formula, symmetry, case, method, remark, result
monoclinic hafnium oxide, -, "cobalt dopant on a hafnium site, total spin moment of 3 μB in the +2 charge state and 2 μB in the +1 charge state, with a metastable structure in the +2 charge state", r²SCAN, "the same atoms are lower as another defect; the spin is unsure; one charge would lose its carrier to a band; the host also self-traps holes; from an extrapolated curve; such barriers missed their lab check, and real ones can be far lower", "classical h⁺ capture barrier (CCD curve crossing, q_initial = +1) 0.26 eV; Marcus barrier for valence-band hole capture by the +1 charge state 0.25 eV"
β-silicon nitride, -, "iron dopant on a silicon site, net magnetization 4 μB (q = 0), 5 μB (q = -1)", r²SCAN, "the spin is unsure; may be a broken-symmetry spin state; from an extrapolated curve; such barriers missed their lab check, and real ones can be far lower", "classical h⁺ capture barrier (CCD curve crossing, q_initial = -1) 0.00 eV; Marcus barrier for valence-band hole capture by the -1 charge state 0.00 eV"
alpha-quartz SiO2, P3221, "vacancy of O, net spin 0 μB at charge +2 and 1 μB at charge +1", HISS, "one charge is never the lowest (negative U); the carrier changes its orbital on the way; one vibration describes it poorly; from an extrapolated curve; such barriers missed their lab check, and real ones can be far lower", "classical e⁻ capture barrier (CCD curve crossing, q_initial = +2) 0.28 eV"
diamond cubic Si, Fd-3m, "Zn on Si's site next to interstitial H, net spin 1 μB at charge 0 and 0 μB at charge -1", HSE, "from an extrapolated curve; such barriers missed their lab check, and real ones can be far lower", "classical e⁻ capture barrier (CCD curve crossing, q_initial = 0) 0.72 eV; Eb (Marcus), electron capture, q = 0 0.99 eV; classical h⁺ capture barrier (CCD curve crossing, q_initial = -1) 0.06 eV; Marcus barrier for valence-band hole capture by the -1 charge state 0.03 eV"
4H-silicon carbide, "P6₃mc, hexagonal", "arsenic dopant on a silicon site neighboring a carbon vacancy, hk configuration, Si(h) and C(k) sites, total magnetic moment 1 μ_B for q = 0 and 0 μ_B for q = -1", r²SCAN, "such barriers missed their lab check, and real ones can be far lower", "classical e⁻ capture barrier (CCD curve crossing, q_initial = 0) 0.01 eV; Eb (Marcus), electron capture, q = 0 0.00 eV; Marcus barrier for valence-band hole capture by the -1 charge state 1.14 eV"